{"compound": "ordered LaSn1.5Si0.5Sb", "space_group": "Fmmm", "method": "HSE06 hybrid DFT", "remark": "doubtful", "density of states N(E) averaged over approximately EF ± 0.4 eV [states/eV per atom]": 0.493}
{"compound": "indium(III) oxide", "space_group": "P63/mmc", "method": "BLYP", "lowest zone-center optical phonon frequency (negative if imaginary) [cm⁻¹]": 56.40}
{"compound": "TaPtNi2", "space_group": "I4/mmm", "method": "DFT-LDA", "remark": "doubtful: it includes the strain energy of another functional's geometry", "formation energy per atom [eV atom⁻¹]": -0.50}
{"compound": "Al2B3P4As", "space_group": "R3m", "method": "DFT-LDA", "remark": "doubtful: it includes the strain energy of another functional's geometry", "formation energy per atom [eV atom⁻¹]": -0.20}